According to GGA-PBE, Pb2Sn2N3F3 (Pmmm) has a crystallographic density D_x of 8.156 g/cm3, a mean nearest-neighbour (NN) spacing of 2.280 Å, a unit-cell parameter a of 3.964 Å, a b-axis lattice constant of 4.256 Å, a cell length c of 9.061 Å and a mean Sn-site bond distance (CN = 6) of 2.168 Å.
At the GGA-PBEsol level, cubic GaN (biaxial ε_∥ = +2.4%, (001) plane) shows a crystallographic density D_x of 5.995 g/cm3, a mean nearest-neighbour (NN) spacing of 1.961 Å, a shortest bond length from Ga to its first coordination sphere of 1.961 Å, a maximum distance from Ga to its first-shell neighbors of 1.961 Å and an ε_zz (z normal to the (001) plane) of -2.686 %. When unstrained GaN (zincblende, F-43m) is measured, the density is 6.095 g/cm³.
At the PBE+D3(BJ) level, Ge5S3Se7 (Cm) shows a crystallographic density D_x of 5.230 g/cm3, a mean nearest-neighbour (NN) spacing of 2.489 Å, a unit-cell parameter a of 21.89 Å, a b-axis lattice constant of 3.535 Å, a cell length c of 8.532 Å and a lattice angle β of the conventional cell of 103.2 °.
According to GGA-PBE, trigonal Ga3AlPSb3 (P3m1) has a crystallographic density D_x of 4.729 g/cm3, a mean nearest-neighbour (NN) spacing of 2.575 Å, a unit-cell parameter a of 4.268 Å, a cell length c of 14.08 Å and a mean P-site bond distance (CN = 4) of 2.518 Å.
According to GGA-PBE, InGaPSb (R3m) has a crystallographic density D_x of 4.974 g/cm3, a mean nearest-neighbour (NN) spacing of 2.512 Å, a unit-cell parameter a of 4.303 Å, a cell length c of 21.06 Å and a mean P-site bond distance (CN = 4) of 2.561 Å.
At the GGA-PBEsol level, trigonal Mg2CdZn3Se6 (P3m1) shows a crystallographic density D_x of 4.674 g/cm3, a mean nearest-neighbour (NN) spacing of 2.488 Å, a unit-cell parameter a of 4.099 Å, a cell length c of 20.29 Å and a mean Se-site bond distance (CN = 4) of 2.520 Å.
According to GGA-PBEsol, orthorhombic NbVN2 (Ama2) has a crystallographic density D_x of 7.557 g/cm3, a mean nearest-neighbour (NN) spacing of 2.101 Å, a unit-cell parameter a of 5.322 Å, a b-axis lattice constant of 9.933 Å and a cell length c of 5.716 Å.
At the GGA-PBEsol level, rhombohedral AgTlSe2 (R-3m) shows a crystallographic density D_x of 8.654 g/cm3, a mean nearest-neighbour (NN) spacing of 2.776 Å, a unit-cell parameter a of 4.014 Å, a cell length c of 19.40 Å and a shortest Ag nearest-neighbor distance of 2.723 Å.
At the GGA-PBE level, rhombohedral Hg2BiCl (R3m) shows a crystallographic density D_x of 7.021 g/cm3, a mean nearest-neighbour (NN) spacing of 2.886 Å, a unit-cell parameter a of 4.970 Å, a cell length c of 21.42 Å and a mean Bi-site bond distance (CN = 4) of 2.860 Å.
At the GGA-PBEsol level, cubic LaAlO3 (Pm-3m) (+3% biaxial strain in the (110) plane) shows a crystallographic density D_x of 6.338 g/cm3, a mean nearest-neighbour (NN) spacing of 2.054 Å, a shortest bond length from La to its first coordination sphere of 2.626 Å, a maximum distance from La to its first-shell neighbors of 2.747 Å and an ε_zz (z normal to the (110) plane) of -1.505 %. Measurements on unstrained LaAlO3 (rhombohedral perovskite, R-3c) find a density of 6.51 g/cm³.
According to rev-vdW-DF2, rhombohedral TiW2Se6 (R-3) has a crystallographic density D_x of 7.918 g/cm3, a mean nearest-neighbour (NN) spacing of 2.543 Å, a unit-cell parameter a of 5.845 Å, a cell length c of 18.91 Å and a mean W-site bond distance (CN = 6) of 2.560 Å.
At the GGA-PBEsol level, MnFePdNi9 (Amm2) shows a crystallographic density D_x of 9.383 g/cm3, a mean nearest-neighbour (NN) spacing of 2.457 Å, a unit-cell parameter a of 3.513 Å, a b-axis lattice constant of 5.000 Å, a cell length c of 15.02 Å and a mean Pd-site bond distance (CN = 12) of 2.528 Å.